Simulation summary

hexagonal aluminum nitride (AlN) (P63mc), (11-20) prismatic stacking fault, R = 1/2[1-101] / PBEsol on r2SCAN geometries (remark: not checked against measurements) / planar fault energy 1066 mJ/m²